DFT results

Task: estimate the PBE0-D3(BJ)//ωB97X-D3(BJ) result for the gas-phase DEA reaction TiCl4(PH3) + e⁻ → TiCl3(PH3)⁻ + Cl (remark: not checked against measurements).
Answer: thermochemical threshold at 0 K 1.39 eV

Q: What does B2GP-PLYP-D3(BJ)//ωB97X-D3(BJ) give for the gas-phase dissociative ionization e⁻ + EtNH2 → CH2NH2⁺ + CH3 + 2 e⁻ (parent molecule: ethylamine) (remark: this method's mean absolute error is over its lab check's limit)?
A: The thermochemical threshold at 0 K is 9.62 eV.

Task: estimate the ωB97M-V//ωB97X-D3(BJ) result for the gas-phase DEA reaction SbCl2I + e⁻ → SbCl2⁻ + I (remark: not checked against measurements; a ground state's spin is unsure).
Answer: thermochemical threshold at 0 K 0.14 eV

Q: What does PBE0-D3(BJ)//ωB97X-D3(BJ) give for the gas-phase dissociative ionization e⁻ + HfCp2Me2 → HfCpMe2⁺ + Cp + 2 e⁻ (remark: not checked against measurements)?
A: The thermochemical threshold at 0 K is 10.25 eV.